First-principles data

barium scandium fluoride (Ba$_3$Sc$_2$F$_{12}$) (#127) was studied in HSE06, where its calculated electronic band gap equals 8.61 eV.
Within r2SCAN, intermetallic SrSn$_8$ (#139) is found to have a colour parameter L* of 90, a CIELAB red-green coordinate a* of -1, a b* of -1 and a CIELAB chroma C* of 2.
iron scandium osmium oxide (Fe$_2$ScOsO$_8$) (#65) was studied in r2SCAN+U shifted to the HSE06 gap, where its calculated optical absorption onset relative to E$_g$ equals 0.03 eV, its direct absorption edge (α = 10 μm⁻¹) equals 1.85 eV, its direct absorption coefficient at 589 nm equals 46 per μm and its η$_{max}$ of an ideal 0.5 μm thick solar cell (direct transitions only) equals 31.7 %.
intermetallic Sc$_3$Ru$_2$IrAl$_3$ (#189) was studied in r2SCAN, where its elastic shear modulus equals 31.5 GPa, its modulus of elasticity equals 87.9 GPa, its Poisson's ratio equals 0.39, its density equals 6.65 g cm⁻³, its hydrostatic bulk modulus equals 137 GPa and its A^U equals 1.2.
lanthanum copper oxide (La$_3$CuO$_6$) (#36) was studied in r2SCAN, where its magnetization M equals 0.20 Bohr magnetons per atom.
Within r2SCAN, LuNi2SiH (Cmcm) is found to have a mean atoms-in-molecules (AIM) charge on Lu of 1.70 e, a mean atoms-in-molecules (AIM) charge on Ni of -0.53 e, a mean atoms-in-molecules (AIM) charge on Si of -0.17 e and a mean atoms-in-molecules (AIM) charge on H of -0.46 e.
Within r2SCAN, intermetallic ZrRhIn$_2$ (#139) (remark: metallic, and in good metals electrons carry most of the heat) is found to have a K/G of 2.25, a longitudinal sound velocity of 4.46 km/s, a v$_t$ of 2.36 km/s, a Debye velocity of 2.64 km/s, a Debye characteristic temperature of 291 K and a κ$_L$,min of 0.70 W/mK.
UEuTe4 (Imm2, no. 44) was studied in r2SCAN+rVV10, where its Te 5s PDOS per atom integrated over occupied states equals 1.7, its occupied Te 5s band centre relative to E$_F$ equals -10.73 eV, its Te 5p PDOS per atom integrated over occupied states equals 4.2 and its occupied Te 5p band centre relative to E$_F$ equals -2.34 eV.
Within HSE06, diaspore (AlO(OH)) (Pnma) is found to have a calculated electronic band gap of 7.63 eV.
Ba4Pd2Al3 (C2/m) was studied in r2SCAN, where its formation energy equals -0.45 eV/atom.
Within r2SCAN, intermetallic La$_6$InBi (#123) is found to have a calculated electronic band gap of 0.00 eV.
Within r2SCAN + spin-orbit coupling, YIn3Se4 (R-3m) is found to have a hole-band spin splitting of 0.00 meV, a valence-band spin-splitting strength α$_v$ of 0.00 eV Å, a spin splitting Δ$_{CB}$ of 0.00 meV and a conduction-band spin-splitting constant α of 0.00 eV Å.
potassium nickel bromide (K$_6$NiBr$_8$) (#225) was studied in r2SCAN+U+rVV10, where its Ni magnetic moment equals 1.68 μ_B.
Within HSE06, Sr$_2$Ca(PO$_4$)$_2$ (#166) is found to have a calculated electronic band gap of 7.41 eV.
scandium chromium boride (ScCrB$_4$) (#55) was studied in r2SCAN, where its V/N equals 9.0 Å³ per atom.
Within r2SCAN, intermetallic YPd$_3$Ga$_2$ (#194) is found to have a g(E$_F$) of 0.39 per eV per atom.
Within r2SCAN, HoCu2In (Fm-3m) is found to have a formation energy of -0.39 eV/atom.
lithium neptunium bromide (LiNpBr$_5$) (#15) was studied in r2SCAN+rVV10, where its V/N equals 33.7 Å³ per atom.
Within r2SCAN+U+rVV10, Rb$_2$NiBr$_4$Cl$_2$ (#139) is found to have a ρλ product along the least favorable axis of 397 ×10⁻¹⁶ Ω m² and a current spin polarization of 63 %.
copper nickel selenide (CuNiSe$_3$) (#12) was studied in r2SCAN, where its imaginary part of the dielectric constant due to interband transitions at 3 eV equals 7.1 and its imaginary part of the dielectric constant due to interband transitions at 5 eV equals 2.7.
CoAsTe (#31) was studied in r2SCAN, where its unscreened free-electron (Drude) plasma energy equals 1.68 eV, its minimum unscreened plasma energy over polarizations equals 1.41 eV, its lowest plasmon excitation energy equals 20.00 eV, its interband threshold energy E$_{ib}$ equals 0.54 eV, its fraction of incident sunlight absorbed by an opaque specimen equals 49 % and its visible transmittance T$_{vis}$ at a film thickness of 10 nm equals 16 %.
Cs$_4$SrGe$_3$Se$_9$ (#146) was studied in r2SCAN+rVV10, where its mean atoms-in-molecules (AIM) charge on Cs equals 0.79 e, its mean atoms-in-molecules (AIM) charge on Sr equals 1.53 e, its mean atoms-in-molecules (AIM) charge on Ge equals 1.03 e and its mean atoms-in-molecules (AIM) charge on Se equals -0.86 e.
Within r2SCAN, MnAgZn4 (P4/mmm) is found to have a bulk elastic modulus of 100 GPa.
Within r2SCAN, palladium platinum copper antimonide (PdPtCuSb) (#216) is found to have a λ at the reflectance dip of 660 nm and a minimum reflectance of the dip of 38 %.
copper palladium fluoride (CuPdF$_4$) (#14) was studied in r2SCAN, where its m$_e$* at 7° from [10$\bar{1}$] equals 3.0 m_0, its electron effective mass along [010] equals 3.0 m_0 and its m$_e$* at 8° from [101] equals 3.3 m_0.
Ca$_6$Ge$_2$NF (#225) was studied in r2SCAN, where its Bader volume averaged over Ca sites equals 14.7 Å^3, its Bader volume averaged over Ge sites equals 49.2 Å^3, its Bader volume averaged over N sites equals 17.3 Å^3 and its Bader volume averaged over F sites equals 13.8 Å^3.
Within r2SCAN, intermetallic Y$_2$Ir$_2$Zn (#15) is found to have a R(450 nm) of 47 %, a R(550 nm) of 48 %, a R(633 nm) of 52 % and a R(650 nm) of 52 %.
barium rhodium platinum nitride (Ba$_2$RhPtN) (#123) was studied in r2SCAN+rVV10, where its R(450 nm) equals 44 %, its R(550 nm) equals 45 %, its R(633 nm) equals 45 % and its R(650 nm) equals 45 %.
Within r2SCAN+rVV10, Cu2Br13 (P-1) is found to have a ΔE$_{hull}$ of 71 meV/atom, an atomisation energy per atom of 1.93 eV/atom and a density of 4.22 g cm⁻³.
Within r2SCAN, intermetallic In$_2$Ga$_6$Al (#65) is found to have a formation energy of 0.12 eV/atom.
Within r2SCAN+rVV10 shifted to the HSE06 gap, potassium silver plutonium sulfide (KAgPuS$_3$) (#11) is found to have an index of refraction at 29° to the a-axis for a wavelength of 589 nm of 2.38, a principal refractive index at 589 nm (axis inclined 44° to c) of 2.75 and an index of refraction for b-polarized light (589 nm) of 2.94.
121Sb Mössbauer spectroscopy of tantalum tin antimonide (TaSnSb) (#70) was studied in r2SCAN, where its chemical isomer shift of antimony with respect to InSb equals 0.18 mm/s, its Sb Mössbauer quadrupole coupling constant e²qQ equals 5.71 mm/s, its V$_{zz}$(Sb) equals -13.0 ×10²¹ V/m² and its asymmetry parameter of the electric field gradient at Sb equals 0.96.